First-principles data

compound  symmetry  functional  polycrystalline longitudinal sound velocity [km/s]  polycrystalline transverse sound velocity [km/s]  Debye temperature derived from elastic moduli [K]
monoclinic NaSr₂AcTe₃Se  Pm  DFT-PBEsol  3.453  1.968  200.7
cubic titanium ruthenium silicide (TiRu₂Si)  Fm3̄m  PET-OMAD-S (machine-learned potential)  6.937  3.943  554.2
monoclinic hafnium tantalum titanium nitride (HfTaTi₂N₂)  Pm  DFT-PBEsol  6.125  3.434  483.6
monoclinic GaB₃P₄  Cm  PET-OMAD-S (machine-learned potential)  8.677  5.266  728.3
SrLaAgGe  F-43m  DFT-HSE06  3.713  2.092  228.5
orthorhombic In₂Ga₃P₄As  Imm2  DFT-PBEsol  5.233  2.966  347.4
In2AlGaS4  C2  DFT-PBEsol  2.325  1.516  167.4
monoclinic Sr₆Ir₃Zn₂Cd intermetallic  Cm  DFT-PBEsol  2.552  1.269  132.8
cubic yttrium indium oxide (Y₆In₂O)  Fm3̄m  PET-OMAD-S (machine-learned potential)  4.343  2.459  280.9
monoclinic barium copper silver oxide (Ba₃Cu₂AgO₆)  C2/m  DFT-PBEsol  5.132  2.838  379.6